Computed values

1. terbium orthotantalate (space group C2/c), Cl-on-O substitution (ClO), site 8f at 0.16 0.29 0.66, in the growth that favours it most: r2SCAN with HSE06 band edges (remark: further charges may be stable) ΔH_f (E_F = E_VBM + E_g/2) 1.19 eV
2. C3 Cr2 Y2 (space group C2/m), Cr–Y exchange defect, charge: 0: r²SCAN formation energy of a close antisite pair 3.76 eV
3. Al1 Cr1 O6 Sb1 (100) surface (space group P4_2nm), terminated by 3 O, with AlCrSb beneath: r2SCAN+U height of occupied surface states above the valence-band maximum (VBM) 0.45 eV, mean tensile surface stress (τ_11 + τ_22)/2 1.6 N/m
4. As4 Be2 Si1 Sn1 (space group I-4), O-on-As substitution (OAs), in the growth that favours it most: r2SCAN with HSE06 band edges ΔH_f (E_F = E_VBM + E_g/2) 3.34 eV